- wurtzite AlN, (0001) film at -1% biaxial strain, uniform polarization reversal through the layered hexagonal structure: DFT-LDA spontaneous polarization (half the charge switched along c) 141.1 μC/cm²